Task: estimate the PBEsol result for the (100) face of FrAuI₂Cl [I4/mmm] (8.1 Å film).
Answer: ionization energy 5.86 eV

Q: What does r2SCAN give for the (111) face of Tl₂ReCl₆ [Fm-3m] (5.6 Å film) (remark: not the ground state)?
A: The ionization energy is 6.19 eV.

Q: What does PBEsol give for the (10-11) face of Zr₂N₂Se [P6₃/mmc] (9.2 Å film)?
A: The ionization energy is 5.65 eV.

Q: What does r²SCAN-L give for a free-standing 2D crystal of WSeTe [Pmmn] (2 layers)?
A: The ionization energy is 4.85 eV.